First-principles data

Task: estimate the PBEsol result for the neutral point defect V<sub>Zr</sub> (site 2 of 2) in tetragonal intermetallic ScZr<sub>3</sub>Pd<sub>12</sub> [P4/mmm, No. 123] (periodic cell with 32 atoms).
Answer: density of states N(E) averaged over approximately E<sub>F</sub> ± 0.4 eV 0.548 states/eV per atom

Task: estimate the r2SCAN result for CuCoNiO4 [Imma].
Answer: lattice constant a 5.675 Å, b lattice parameter 5.724 Å and c lattice constant 8.020 Å

Task: estimate the r2SCAN result for the neutral point defect V<sub>Sc</sub> in tetragonal intermetallic ScPdIn<sub>5</sub> [P4/mmm, No. 123] (periodic cell with 28 atoms).
Answer: average outward displacement of the defect's nearest neighbors -0.039 Å and largest displacement of a host atom 0.052 Å

Task: estimate the PBEsol result for orthorhombic Sc<sub>8</sub>TaSbS<sub>4</sub> [Amm2, No. 38] (remark: doubtful: the cell and its end members may not have kept one structure).
Answer: energy relative to the composition-weighted average of Sc<sub>4</sub>SbS<sub>2</sub> and Sc<sub>4</sub>TaS<sub>2</sub> in their Cmcm forms 0.282 meV per atom